## Mo in Im-3m, cleavage through a sheet of Pt on Mo sites in the (100) plane, 2.52 Pt per nm² or 1 per 4 primitive cells of the plane, neutral cell, cut between atomic planes 1.58 Å apart
DFT (r2SCAN) results
remark: not checked against measurements; r2SCAN probably overstates the clean faces' magnetism
relaxed work of separation W$_{sep}$ (both surfaces combined): 5.91 J m-2

## cubic Cu in Fm-3m, #225, (100) cleavage with Cd replacing Cu atoms at the fracture plane, 1 Cd per 4 primitive in-plane unit cells (planar density 3.92 × 10¹⁴ cm⁻²), electrically neutral cell, fracture plane between layers initially 1.79 Å apart
PBEsol on rescaled r²SCAN geometries results
remark: not checked against measurements
relaxed work of separation W$_{sep}$ (both surfaces combined): 3.00 J m-2

## cubic Ir in Fm-3m, #225, (111) cleavage with Mg replacing Ir atoms at the fracture plane, 1 Mg per 4 primitive in-plane unit cells (planar density 3.91 × 10¹⁴ cm⁻²), electrically neutral cell, fracture plane between layers initially 2.22 Å apart
RPBE on rescaled r²SCAN geometries results
remark: not checked against measurements
relaxed work of separation W$_{sep}$ (both surfaces combined): 4.00 J m-2